Simulation summary

Within r²SCAN+rVV10, Ca2Se5Sn2 (Cmc21, orthorhombic) is found to have an electron density of states mass of 0.20 m_e, an effective density of conduction states at 300 K of 2.2e+18 per cm³, a distance to the next conduction band of 0.89 eV, a hole mass of 0.88 m_e, a hole density of states mass of 1.4 m_e and an effective density of valence states at 300 K of 4e+19 per cm³.
C32H16Cl2GeN8 (P-1) was studied in r²SCAN+rVV10, where its electron density of states mass equals 4.4 m_e, its effective density of conduction states at 300 K equals 2.3e+20 per cm³, its distance to the next conduction band equals 0.03 eV, its hole mass equals 2.2 m_e, its hole density of states mass equals 2.2 m_e and its effective density of valence states at 300 K equals 8.2e+19 per cm³.